First-principles data

## aluminum trifluoride, recoiling F atom, α-AlF3, recoil atom with 2 Al neighbours, 176 atoms, 0 K, launched along [-0.58 -0.37 0.94 1] at 82° to the nearest bonded neighbour, passing 0.9 Å from the F atom 2.8 Å along the track
r²SCAN molecular dynamics results
maximum excursion d_max of the primary knock-on atom (PKA) following a recoil of 11.9 eV: 1.98 Å
maximum excursion d_max of the primary knock-on atom (PKA) following a recoil of 14.3 eV: 2.33 Å
maximum excursion d_max of the primary knock-on atom (PKA) following a recoil of 17.2 eV: 2.72 Å
maximum excursion d_max of the primary knock-on atom (PKA) following a recoil of 18.8 eV: 3.12 Å
maximum excursion d_max of the primary knock-on atom (PKA) following a recoil of 20.6 eV: 3.67 Å